DFT results

When Fe substituting for Cu in Cu3AsS4 (P-43m) (1 in 12) is calculated with GGA-PBEsol, the ΔE_sub is -0.1 eV.
When a neutral vacant O site in rhombohedral B2MnO6Sr (R-3, rhombohedral) (simulation box of 40 atoms) is calculated with HISS, the theoretical maximum bandgap in the neighbourhood of the Fermi energy is 3.553 eV, the theoretical ε(lowest unoccupied) − ε(highest occupied) is 3.553 eV, the total spin magnetic moment of the cell is 14 Bohr magnetons and the maximum spin magnetic moment on a single atom is 3.510 Bohr magnetons.
When a neutral vacant Mg site (site 1 of 3) in trigonal Cd2Mg3O8Zn3 (P3m1, trigonal) (simulation box of 48 atoms) is calculated with vdW-DF2, the total spin magnetic moment of the cell is 2 Bohr magnetons and the maximum spin magnetic moment on a single atom is 0.250 Bohr magnetons.
When Co6CuPd (Pmm2) is calculated with GGA-PBEsol, the average volume per atom is 11 Å³ per atom.
We ran r²SCAN on monoclinic B2Ba2O6Sr (C2/m, monoclinic) and found that its effective mass of electrons is 0.65 m0.
We ran LDA on a two-dimensional crystal of orthorhombic BrTl (1L) (remark: doubtful: it includes the strain energy of another functional's geometry) and found that its heat of formation is -0.8 eV per atom.
We ran r²SCAN+rVV10 on vanadium incorporated on the Mn sublattice in tetragonal Ir7Mn (I4/mmm, tetragonal) (1/4 substitution) and found that its ΔE_sub is -1.2 eV.
We ran HSE on neutral antisite Be on the Nb sublattice in tetragonal Be12Nb (I4/mmm, tetragonal) (supercell of 52 atoms, under niobium-rich conditions) (remark: doubtful: it includes the strain energy of another functional's geometry) and found that its formation energy E_f is 3.7 eV.
When orthorhombic Bi2CaNbO8(010) (Cmmm, orthorhombic) (10.7 Å thin film) is calculated with r²SCAN, the density of states within about 0.2 eV of the Fermi energy is 0.154 states/eV per atom.
We ran r²SCAN on P incorporated on the Si sublattice (site 9 of 9) in monoclinic Ge7Si9 (Cm, monoclinic) (1/27 substitution) (remark: doubtful: the k-mesh, or the interpolation on it, may be too coarse) and found that its lattice parameter a is 12.96 Å, its b-axis lattice constant is 3.927 Å and its c is 13.49 Å.
When P incorporated on the S sublattice in tetragonal CdPb2S2Se (I4/mmm, tetragonal) (10% P-doped) is calculated with HSE, the theoretical maximum bandgap in the neighbourhood of the Fermi energy is 0.261 eV and the theoretical ε(lowest unoccupied) − ε(highest occupied) is 0.000 eV.
When a neutral vacant Co site in cubic AuCo3N (Pm-3m, cubic) (35-atom cell, chemical potentials of the pure elements) is calculated with r²SCAN, the formation energy E_f is 0.7 eV.
We ran CHGNet 0.3.0 (machine-learned potential) on tetragonal HfO6TaV(100) (P4_2nm, tetragonal) (7.1 Å thin film) and found that its E_surf is 0.9 J/m².
When orthorhombic Pt3W (Pmmn, orthorhombic) is calculated with r²SCAN, the lattice parameter a is 4.575 Å, the b-axis lattice constant is 5.488 Å and the c is 4.850 Å.
We ran r²SCAN on a neutral vacant Mg site in cubic AlMg4NbO8 (F-43m, cubic) (simulation box of 56 atoms) and found that its average outward relaxation of the first-neighbor shell around the defect is 0.136 Å and its largest host-atom relaxation distance is 0.180 Å.
When tetragonal Mo2RhV3 (P4/mmm, tetragonal) is calculated with SG4, the theoretical VBM–CBM gap is 0.0 eV.
When tetragonal PtRh2V3(110) (P4/mmm, tetragonal) (5.7 Å thin film) is calculated with GGA-PBEsol, the work function Φ is 4.8 eV.
When H incorporated on the O sublattice (6-fold site) in tetragonal BaNb4O6 (P4/mmm, tetragonal) (1/24 substitution) is calculated with GGA-PBEsol, the ΔE_sub is 4.1 eV.
We ran HISS on a neutral vacant F site (site 3 of 3) in triclinic F6GaPd (P-1, triclinic) (simulation box of 32 atoms) and found that its density of states within about 0.4 eV of the Fermi energy is 0.271 states/eV per atom.
We ran r²SCAN on the (100) surface of In5PAs3Sb (Imm2) (8.7 Å film) and found that its ionisation energy is 4.9 eV.
When Ag incorporated on the Ru sublattice in tetragonal RuTa5 (P4/mmm, tetragonal) (1/4 substitution) is calculated with GGA-PBEsol, the density of states within about 0.4 eV of the Fermi energy is 0.835 states/eV per atom.
When the (010) surface of TiTaW2 (Imm2) (6.8 Å film) is calculated with vdW-DF2, the E_surf is 2.3 J/m².
We ran vdW-DF3-opt2 on a slab model of the (010) surface of BBrMg2N2 (approx. thickness 10 Å, Ga instead of the outermost B) and found that its CBM depth below vacuum is 3.4 eV.
We ran r²SCAN+D3(BJ) on monoclinic CaK2S4Sn2(100) (C2/m, monoclinic) (13.0 Å thin film) and found that its ionisation energy is 4.3 eV.